Calculated properties

dried amorphous SiO2, with strained, exposed Si and 1.4 free OH per nm², tetrakis(dimethylamido)hafnium adsorbed on a full inhibitor layer of aniline (bound by aniline → C6H6N* + H*; 1.4 per nm²), 1.45 nm² cell | transition-state theory on ωB97M-V//r²SCAN+rVV10 (remark: not checked against measurements; one patch of a glass that a learned potential made; the slab has a lower form; with estimated vibrations) | Arrhenius activation energy of molecular desorption at 250 °C: 1.98 eV | log10(k_des/s⁻¹) for molecular desorption at 150 °C: -1.3 | log10(k_des/s⁻¹) for molecular desorption at 250 °C: 3.2 | log10(k_des/s⁻¹) for molecular desorption at 350 °C: 6.3
clean (100)-oriented TiN surface, (ethylcyclopentadienyl)(pyrrolyl)ruthenium adsorbed, 1.16 nm² cell | transition-state theory on optB88-vdW//r²SCAN+rVV10 (remark: not checked against measurements; a lower, reacted state exists) | Arrhenius activation energy of molecular desorption at 250 °C: 1.58 eV | log10(k_des/s⁻¹) for molecular desorption at 150 °C: -0.5 | log10(k_des/s⁻¹) for molecular desorption at 250 °C: 3.1 | log10(k_des/s⁻¹) for molecular desorption at 350 °C: 5.5 | log10(k_des/s⁻¹) for molecular desorption at 450 °C: 7.2